Calculated properties

Formula & Case & Method & Remark & Reaction energy for filling the oxygen vacancy with ½F$_{2}$ (charge state 0 → +1, Fermi level at the CBM, negative if favorable) [eV] & Reaction energy for filling the oxygen vacancy with ½F$_{2}$ (charge state +2 → +1, Fermi level at the CBM, negative if favorable) [eV] \\
\hline
F_O defect in melt-quenched amorphous InGaZnO$_{4}$ (quench rate: 3 K/ps) & at the oxygen site whose three bonds to indium measured 2.06, 2.09 and 2.10 Å before defect formation & HISS & a learned potential made the glass; not checked against measurements; one site in one model & -4.39 & -5.91 \\